formula  symmetry  system  functional  remark  net atomic charge of O from Bader analysis, defect charge state +1 [e]  net atomic charge of O from Bader analysis, defect charge state -1 [e]
cubic ordered Ga0.25Al0.75P  P-43m  point defect O_P, ordered alloy  DFT (r2SCAN)  this charge state isn't settled  -1.76  -1.80
cubic ordered Ga0.75Al0.25P  P-43m  point defect O_P, ordered alloy  DFT (r2SCAN)  this charge state isn't settled  -1.46  -1.51